crystal; symmetry; case; theory; E_f (unrelaxed) [eV]
Sr2AuN; Cmcm; neutral N-site vacancy, N-rich chemical potentials; r2SCAN; 1.62